crystal  functional  remark  work function [eV]
Cu(100) with a quarter monolayer of N  r²SCAN+rVV10  the added element's arrangement is assumed  5.04